| crystal | space group | system | functional | remark | Ir impurity formation energy in the Ti-rich limit, referenced to bulk Ir [eV] | Ir impurity formation energy in the C-rich limit, referenced to bulk Ir [eV] |
|---|---|---|---|---|---|---|
| cubic TiC | Fm-3m, No. 225 | iridium-on-carbon substitution (Ir$_{C}$), Δμ$_{i}$ ≤ 0 and vacancy E$_{f}$ ≥ 0 as the only bounds on the rich limits, no limits from other compounds | PBEsol on r2SCAN geometries | not checked against measurements | 5.17 | 5.84 |